Simulation summary

| Crystal | Theory | Work of interfacial separation [J m-2] | Smallest cross-interface atomic separation [Å] | Contact potential across the interface [eV] |
|---|---|---|---|---|
| Nb3Ge (111) [Pm-3n] on a PdHg (110) [P4/mmm] substrate | r2SCAN+rVV10 | 2.85 | 2.55 | -0.856 |